Simulation summary

Crystal  Space group  System  experimental value  Theory  Result
Cl4 K2 Zn1  C2/m  -  -  PBEsol  density 2.732 g/cm³; mean distance to the nearest neighbour 2.619 Å; lattice constant a 12.87 Å; lattice constant b 3.866 Å; lattice constant c 7.883 Å; β of the conventional cell 117.8 °
Al1 Ru1 Ta1  Pmma  -  -  r2SCAN  density 11.07 g/cm³; mean distance to the nearest neighbour 2.669 Å; lattice constant a 12.20 Å; lattice constant b 3.941 Å; lattice constant c 7.716 Å; mean distance from the Ta site to its 12 nearest neighbours 2.812 Å
Mg4 N1 Sc2  I4/mmm  -  -  r2SCAN  density 2.289 g/cm³; mean distance to the nearest neighbour 2.364 Å; lattice constant a 4.090 Å; lattice constant c 17.44 Å; mean distance from the Sc site to its 9 nearest neighbours 3.255 Å
ordered Al2Zr0.5Hf0.5O5  Amm2  -  -  r2SCAN  density 5.048 g/cm³; mean distance to the nearest neighbour 1.879 Å; lattice constant a 10.23 Å; lattice constant b 3.633 Å; lattice constant c 9.521 Å; mean distance from the Hf site to its 6 nearest neighbours 2.072 Å
Cl5 Rb1 Zn2  C2  -  -  HSE06  density 2.687 g/cm³; mean distance to the nearest neighbour 2.395 Å; lattice constant a 11.39 Å; lattice constant b 5.531 Å; lattice constant c 7.770 Å; β of the conventional cell 96.54 °
Fe1 Pt1  Amm2  -  Fe1 Pt1 (tetraferroplatinum, tetragonal, P4/mmm): density = 15.16 g/cm³  r2SCAN  density 14.87 g/cm³; mean distance to the nearest neighbour 2.585 Å; lattice constant a 4.367 Å; lattice constant b 7.966 Å; lattice constant c 4.835 Å; mean distance from the Fe site to its 12 nearest neighbours 2.707 Å
Au2 Hg1 S3 Si1 Te1  Cm  -  -  PBEsol  density 7.533 g/cm³; mean distance to the nearest neighbour 2.319 Å; lattice constant a 8.512 Å; lattice constant b 7.930 Å; lattice constant c 6.957 Å; β of the conventional cell 127.4 °
Ge1 In1 Sc2 Sr1  I4mm  -  -  r2SCAN  density 4.519 g/cm³; mean distance to the nearest neighbour 2.943 Å; lattice constant a 4.572 Å; lattice constant c 12.83 Å; mean distance from the Sc site to its 8 nearest neighbours 3.074 Å
Ge2 La3 Pt2  Immm  -  -  r2SCAN  density 8.869 g/cm³; mean distance to the nearest neighbour 2.800 Å; lattice constant a 4.342 Å; lattice constant b 4.410 Å; lattice constant c 18.62 Å; mean distance from the Pt site to its 3 nearest neighbours 2.600 Å
Co5 Cu1 Ge3  P6_3/mcm  -  -  PBEsol  density 9.345 g/cm³; mean distance to the nearest neighbour 2.348 Å; lattice constant a 6.912 Å; lattice constant c 4.949 Å; mean distance from the Cu site to its 14 nearest neighbours 2.603 Å
Cu2 Mg1 N1 Zn1  P4/mmm  -  -  r2SCAN  density 5.648 g/cm³; mean distance to the nearest neighbour 2.155 Å; lattice constant a 3.837 Å; lattice constant c 4.609 Å; mean distance from the Zn site to its 2 nearest neighbours 2.305 Å
Cd3 Pd4  R-3  -  -  r2SCAN  density 10.87 g/cm³; mean distance to the nearest neighbour 2.757 Å; lattice constant a 12.04 Å; lattice constant c 5.569 Å; mean distance from the Cd site to its 14 nearest neighbours 2.974 Å
Al2 Cu1 In1 O4  P-6m2  -  -  r2SCAN  density 5.682 g/cm³; mean distance to the nearest neighbour 1.941 Å; lattice constant a 2.875 Å; lattice constant c 12.10 Å; mean distance from the Al site to its 6 nearest neighbours 1.917 Å
C2H6Cd  P21/c  -  -  r2SCAN+D3(BJ)  density 2.627 g/cm³; mean distance to the nearest neighbour 1.207 Å; lattice constant a 6.983 Å; lattice constant b 7.438 Å; lattice constant c 7.836 Å; β of the conventional cell 117.7 °
Y4Ir7Pb6  Im-3m  -0.5% uniaxial strain along [001]  -  r2SCAN  density 14.03 g/cm³; mean distance to the nearest neighbour 2.853 Å; shortest distance from Ir to its first shell of neighbours 2.756 Å; longest distance from Ir to its first shell of neighbours 3.144 Å; mean transverse strain 0.134 %
Rh3 Y2 Zr2  R-3m  -  -  r2SCAN  density 7.438 g/cm³; mean distance to the nearest neighbour 2.823 Å; lattice constant a 4.597 Å; lattice constant c 24.49 Å; mean distance from the Zr site to its 7 nearest neighbours 2.799 Å